First-principles data

| compound | space group | case | method | remark | EA [eV] |
|---|---|---|---|---|---|
| Cd2HgSe2Te | Cm | (010) surface, 11.0 Å film | DFT (r2SCAN) | - | 4.4 |
| monoclinic ordered InGaSe2.5Te0.5 | Cm, No. 8 | atomically thin sheet, 1 monolayer | r2SCAN+D3(BJ) | doubtful | 5.1 |
| (110)-oriented tetragonal Ta2Co2AlSb surface | I-42d, No. 122 | 10.2 Å thick layer | hybrid DFT (HSE06) | - | 4.2 |
| (100)-oriented tetragonal BeAg2SnS4 surface | I-4, No. 82 | 11.3 Å thick layer | HISS | - | 3.5 |